DFT results

| formula | space group | theory | volume [Å³/atom] |
|---|---|---|---|
| Ni₃Si | Pm-3m, No. 221 | DFT (LDA) | 10.1 |